Computed values

SiCl3OCH(CH2N(CH3)2)(CH3) adsorbed on Ni/Si-terminated NiSi(010) (axes b < a < c) was studied in r2SCAN+rVV10//rev-vdW-DF2 (remark: the same calculation in rev-vdW-DF2 missed its lab check on binding energies; the surface itself rearranges), where its Gibbs free energy change on adsorption (harmonic) at 200 °C and 10 Pa equals -0.15 eV, its Gibbs free energy change on adsorption (harmonic) at 300 °C and 10 Pa equals 0.15 eV and its Gibbs free energy change on adsorption (harmonic) at 400 °C and 10 Pa equals 0.44 eV.
the elementary step Al(CH3)3Cl(ads) + Cu(ads) → Al(CH3)2Cl(ads) + Cu(CH3)(ads) on θ-CuAl2(101) (Al/Cu termination) was studied in RPBE//rev-vdW-DF2 (remark: the barrier may be too low, as DFT didn't follow the whole path; a lower minimum lies just before the saddle), where its energy barrier measured from the isolated adsorbed reactants equals 0.35 eV.
Within r²SCAN, a B-on-Be substitution in bromellite (beryllium monoxide) (charge -3, atom: O with 1 B at 1.38 Å and 2 Be at 1.53 to 1.57 Å, 1.4 Å from the defect) is found to have a net Bader charge on O in the ground state of -1.71 e and an O Bader charge variation ΔQ with respect to the perfect lattice of 0.01 e.
The band of the rock of AsH2 bonded to Si (one mode per cell) at the reacting site after the step AsH3(g) → AsH2* + H* (at the two atoms of one dimer (bare Si and bare Si)) on clean Si0.5Ge0.5(001)-2×1 (2.5 nm² cell) was studied in r2SCAN+rVV10 (remark: not checked against measurements; the product may have lower forms), where its IR intensity per cell from the dynamic dipole normal to the surface equals 2.4 km/mol.